* gas-phase ligand exchange Ti(CH3)2Cp2 + AlCl3 → Ti(CH3)2CpCl + AlCpCl2: ωB97X-D3(BJ) distance between the Ti and C atoms of the reacting bond in the first reactant 2.36 Å, Ti–C Mayer bond order in the first reactant (reacting bond) 1.91, net charge on the Ti atom in reactant 1 by Hirshfeld partitioning 0.34 e, second reactant's reacting Al–Cl bond length 2.07 Å, second-reactant Mayer bond order for the Al–Cl bond that undergoes reaction 1.27, q(Al) (Hirshfeld, second reactant) 0.54 e